First-principles data

| Crystal | Symmetry | System | Theory | Average lattice thermal conductivity at room temperature (BTE, r2SCAN) with the atomic mass of one element changed [W m⁻¹ K⁻¹] | Lattice thermal conductivity along the most conductive direction at room temperature (BTE, r2SCAN, atomic mass of one element changed) [W m⁻¹ K⁻¹] | Lattice thermal conductivity along the least conductive direction at room temperature (BTE, r2SCAN, one element's atomic mass modified) [W m⁻¹ K⁻¹] | r2SCAN-BTE phonon thermal conductivity anisotropy factor (highest/lowest direction) at room temperature after changing the atomic mass of one element | κ_lat (avg., isotopically pure, 300 K, r2SCAN-BTE, mass of one element modified) [W m⁻¹ K⁻¹] | Mean phonon Γ/ω at room temperature (r2SCAN BTE, atomic mass of one species altered) [%] |
|---|---|---|---|---|---|---|---|---|---|
| CuAu-I ordered InGaAs2 | P-4m2, #115 | temperature: 300, mass of: Ga, mass: 114.8 | Boltzmann equation in r²SCAN+rVV10, with Ga's mass set to 114.8 | 25.27 | 25.77 | 24.27 | 1.06 | 25.54 | 0.90 |
| Bi2O2ICl | Pmma, #51 | temperature: 300, mass of: Cl, mass: 126.9 | Boltzmann equation in r²SCAN+rVV10, with Cl's mass set to 126.9 | 2.73 | 3.97 | 0.38 | 10.32 | 2.74 | 3.90 |
| AlC2P | I-42d | temperature: 300, grain: 20, mass of: P, mass: 14.8 | Boltzmann equation in r²SCAN, with P's mass set to 14.8 | 205.07 | 206.44 | 202.32 | 1.02 | 205.88 | 0.16 |
| Cs2Ba4Zn5Sn29 | R3, #146 | temperature: 300, mass of: Ba, mass: 39.0 | Boltzmann equation in r²SCAN+rVV10, with Ba's mass set to 39 | 0.43 | 0.43 | 0.42 | 1.03 | 0.43 | 4.00 |